Computed values

With ωB97M-V//ωB97X-D3(BJ), we obtain for the gas-phase dissociation ZnMe(O2CH)⁺ → Zn(O2CH)⁺ + CH3 (remark: not checked against measurements) a dissociation energy at 0 K of 1.57 eV. Calculations on N at the coincidence interface of Mo(110) with N-terminated TiN(111) (one solute atom per 0.98 nm², matched at 14:13 surface cells, rotated by 0.8°, TiN strained by 0.2% and -2.7%) with DFT (PBEsol) (remark: the same calculation in r2SCAN missed its lab check; an idealized interface, with no sites tried inside the TiN; the fracture surfaces are metastable) yield a Rice-Wang change in the work of separation per solute atom (negative if embrittling) (solute on the TiN fracture surface) of 1.21 eV. With HSE06 on r2SCAN+rVV10 geometries, we obtain for polar orthorhombic (Pca21) HfO2 with Al on 6.25% of the cation sites and compensating vacancies on 1.56% of the O sites ((111) film at -1% biaxial strain, one quasi-random Hf30Al2O63 cell) (remark: not checked against measurements) a calculated band gap (counting any defect levels) of 5.50 eV. Calculations on an isolated pair of neutral He and O atoms (lowest electronic state found, relative to the separate atoms) with scalar-relativistic CCSD(T) (remark: not checked against measurements) yield an interaction energy (1.2 Å apart) of 2.562 eV, an interaction energy (1.3 Å apart) of 2.419 eV, an interaction energy (1.4 Å apart) of 1.650 eV, an interaction energy (1.5 Å apart) of 1.114 eV, an interaction energy (1.6 Å apart) of 0.746 eV and an interaction energy (1.8 Å apart) of 0.323 eV. With PBEsol on rescaled r2SCAN geometries, we obtain for the S interstitial in nickel monosilicide (space group Pnma) (most stable site, S takes a site of Ni and pushes that atom out, S next to 2 Ni and 4 Si, host Ni displaced off the lattice sites, S taken from H2S with release of H2) (remark: not checked against measurements) a solution energy (without zero-point energy) of 3.44 eV and a solution energy (with zero-point energy from r2SCAN) of 3.36 eV. With r2SCAN meta-GGA, we obtain for wurtzite GaN with Y on 8.33% of the cation sites ((0001) film at +3% biaxial strain, one quasi-random Ga44Y4N48 cell) (remark: not checked against measurements) an electromechanical coupling kt² of 6.5 %. With r2SCAN+rVV10//rev-vdW-DF2, we obtain for Ti3P-type Nb3Si (space group P42/n) (remark: not checked against measurements) a harmonic free energy of formation at 200 °C of -0.466 eV/atom, a harmonic free energy of formation at 300 °C of -0.461 eV/atom and a harmonic free energy of formation at 400 °C of -0.456 eV/atom. Calculations on the transition state in the aqueous cleavage of the Ge-H bond of GeH(GeH3)2-H (a cluster model of germanium) by H3PO4 (3 further explicit waters, etchant at 1 mol/L, direct path with no adduct; at this point: Ge-O forms, Ge-H breaks and 3 H transfers) with ωB97M-V/SMD//B3LYP-D4 yield a Ge-H Wiberg bond order (bond to the leaving group) of 0.41, an intrinsic atomic orbital charge on the central Ge of 0.35 e, an intrinsic atomic orbital charge on the leaving H of -0.17 e and a Ge-O Wiberg bond order (forming bond) of 0.25. Calculations on an intermediate of the gas-phase ligand exchange ScCp3 + Al(CH3)3 → Sc(CH3)Cp2 + Al(CH3)2Cp (singlet, with both the old and the new bonds) with r2SCAN-D4//ωB97X-D3(BJ) (remark: not checked against measurements) yield an enthalpy at 298 K relative to the separated reactants of -45.7 kJ/mol. With PBE0-D3(BJ), we obtain for the gas-phase reaction Ir(EtCp)(chd) → Ir(chd) + EtCp (chd: 1,3-cyclohexadiene) (remark: not checked against measurements) a reaction enthalpy at 298 K of 517.6 kJ/mol and a reaction entropy at 298 K and 1 bar of 221 J/(mol K). With ωB97M-V//ωB97X-D3(BJ), we obtain for the Ir(PF3) + PF3⁺ product channel in the gas-phase dissociation of Ir(PF3)2⁺ (remark: not checked against measurements) a dissociation energy at 0 K of 5.24 eV. With rev-vdW-DF2, we obtain for the reaction cyclo[CH(O)CHCHCHCHCH]* + O* → cyclo[CCHCH(O)CHCHCH]* + OH* on Rh(211) a C-H distance in the transition state (breaking bond) of 1.42 Å, a H-O distance in the transition state (forming bond) of 1.21 Å, a magnitude of the transition state's imaginary frequency (rigid slab) of 1361 cm-1, a net Bader charge on the adsorbate in the transition state of -1.19 e and a zero-point correction to the forward barrier of -0.17 eV. With r2SCAN+rVV10 on r2SCAN geometries, we obtain for interstitial Co in amorphous Si2N2O (charge +1, mean over cells) (remark: not checked against measurements; a learned potential made the glass; the guest binds to a flaw of the glass in some cells) a barrier to migrate 10 Å from its lowest site of 1.61 eV. With LAK, we obtain for AlB2-type lutetium diboride (r2SCAN structure) a mean Fermi velocity of 7.77 ×10⁵ m/s. With r2SCAN ΔSCF on r2SCAN+rVV10 geometries, we obtain for a Cl atom (bonded to 3 Ru of the surface; one of 2 alike) of reacted GeCl4 (split into Cl2Ge (on O and Ru) and 2 × Cl (on Ru)) on Ru(0001), with a quarter layer of O in hcp hollows (2×2) (coverage 0.99 per nm²) (remark: its lab check passed, but had no case like this; other products may be lower) a core-level Cl 2p3/2 binding energy (from the Fermi level, calibrated to one measured line) of 198.43 eV. With r2SCAN+rVV10 with HSE06 band edges, we obtain for Ir on W's site in 2H-WSe2 (space group P63/mmc) (remark: a further charge may be stable) a highest stable charge of 1 e and a lowest stable charge of -1 e. Calculations on a Cu atom occupying a Ga lattice site in monoclinic gallium oxide (on the Ga site with 6 O neighbours at a mean 2.00 Å, net spin 2 μB at charge 0 and 1 μB at charge -1) with HSE06 + one-dimensional multiphonon theory (remark: the host also self-traps holes; other routes probably dominate; such values missed their lab check badly, and real capture can be far faster) yield a direct multiphonon capture cross-section at 300 K (hole capture at charge -1) of 1.8e-17 cm², a direct multiphonon capture cross-section at 150 K (hole capture at charge -1) of 1.1e-17 cm², a direct multiphonon capture cross-section at 450 K (hole capture at charge -1) of 4.4e-17 cm², a direct multiphonon capture coefficient at 300 K (hole capture at charge -1) of 1.1e-10 cm³/s and an activation energy of the capture cross-section near 300 K (hole capture at charge -1) of 0.04 eV. With LDA on r2SCAN+rVV10 geometries, we obtain for the (11-20)-oriented 180° domain wall in MgSe with the wurtzite structure (the armchair inversion boundary) (remark: not checked against measurements) a wall energy of 95.3 mJ/m² and a barrier for the whole wall to move one step of 92.8 mJ/m². With HSE06 hybrid DFT, we obtain for Zr2Al (space group I4/mcm) (r2SCAN structure) a ballistic conductance per area (across the (001) plane) of 0.599 ×10¹⁵ S/m², a ballistic conductance per area (across the (100) plane) of 0.451 ×10¹⁵ S/m², a ballistic conductance per area (across the (110) plane) of 0.451 ×10¹⁵ S/m², a ballistic conductance per area (across the (101) plane) of 0.608 ×10¹⁵ S/m² and a ballistic conductance per area (across the (111) plane) of 0.575 ×10¹⁵ S/m². Calculations on substitutional Si in germanium-I (neutral) with PBEsol (partly with r2SCAN force constants) + T-matrix and Boltzmann transport (remark: the same calculation in r2SCAN missed its lab check; the host's gap nearly or wholly closes in this functional) yield a lattice thermal conductivity at 300 K (1e17 defects/cm³) of 49.9 W/(m K), a lattice thermal conductivity at 300 K (1e18 defects/cm³) of 49.9 W/(m K), a lattice thermal conductivity at 300 K (1e19 defects/cm³) of 49.3 W/(m K), a lattice thermal conductivity at 300 K (1e20 defects/cm³) of 45.1 W/(m K) and a lattice thermal conductivity at 300 K (1e21 defects/cm³) of 30.4 W/(m K). Calculations on N_O in amorphous In-Ga-Zn-O (In:Ga:Zn = 2:1:1) (at an O site originally bonded to Zn at 1.92 Å, Zn at 2.02 Å, In at 2.09 Å, In at 2.15 Å) with HSE06 (relaxed in HSE06) (remark: a learned potential made the glass; not checked against measurements, and a related check on crystals missed; one site in one model) yield an effective correlation energy U of -0.51 eV. With r2SCAN + T-matrix and Boltzmann transport, we obtain for a Zr atom occupying a Zn lattice site in indium gallium zinc oxide (space group R3m) (ordered model, charge +2, no free-carrier scattering, 1e20 defects/cm³, averaged over directions) (remark: this method missed its lab check on dopants that give free carriers; the defect's scattering is probably a little low; the real, disordered material conducts heat much less well; probably a little high, from the phonon mesh) a reduction of the lattice thermal conductivity at 300 K of 12 % and an added thermal resistivity at 300 K of 5.3 m K/kW. With ωB97M-V//ωB97X-D3(BJ), we obtain for gaseous Te(vinyl) (name: vinyltellurium) a Te 5p share of the orbital emptied by vertical ionization of 98 % and a root-mean-square radius of the orbital emptied by vertical ionization of 1.6 Å. With r2SCAN+rVV10, we obtain for a free-standing (112) film of 8 cation layers cut from tetragonal (P42/nmc) Hf0.5Zr0.5O2 (indexed on a 3.6 × 3.6 × 5.2 Å cell, Hf and Zr in alternate planes, with 2 × (O replaced by 2 F) on each face per 37 Å² cell) (remark: not checked against measurements) an effective coordination number in cation layer 1 (counted from the surface, mean of both faces) of 5.3, an effective coordination number in cation layer 2 (counted from the surface, mean of both faces) of 6.5, an effective coordination number in cation layer 3 (counted from the surface, mean of both faces) of 6.0 and an effective coordination number in cation layer 4 (counted from the surface, mean of both faces) of 6.2.